First-principles data

At the PET-MAD-S 1.6 (machine-learned potential) level, InSbSeTe2 (Imm2) shows an E_f of -0.17 eV/atom.

At the r2SCAN level, Hg2Be2S3Se (P3m1) shows an E_f of -0.52 eV/atom.

At the PET-MAD-S 1.6 (machine-learned potential) level, CdHgZnS3 (P3m1) shows an E_f of -0.66 eV/atom.

At the PET-OMat-S (machine-learned potential) level, BaTaTe3 (P63/mmc) shows an E_f of -0.82 eV/atom.

According to MACE-MPA-0 (machine-learned potential), TaO2 (I41/a) has an E_f of -2.76 eV/atom.

In experiments on ReO2 (phase not stated), the formation enthalpy is -423 kJ/mol (298 K). At the PW91 level, rutile ReO2 (remark: doubtful: it includes the strain energy of another functional's geometry) shows an E_f of -1.42 eV/atom.

At the PBE level, WPt3SSe7 (P3m1) (remark: doubtful: it includes the strain energy of another functional's geometry) shows an E_f of -0.31 eV/atom.

According to revTPSS, AgInS2 (Aem2) (remark: doubtful: it includes the strain energy of another functional's geometry) has an E_f of -0.30 eV/atom.

At the MACE-MPA-0+D3(BJ) (machine-learned potential) level, SnZnO2 (P4mm) shows an E_f of -1.26 eV/atom.

According to PBE, Mn2AlB2 MAB phase (Cmmm) (ferromagnetic order) has an E_f of -0.48 eV/atom.

At the PBEsol level, BaSrHf2O6 (Fm-3m) (remark: doubtful) shows an E_f of -3.39 eV/atom.

According to r2SCAN, KCaLuH6 (P-6m2) has an E_f of -0.45 eV/atom.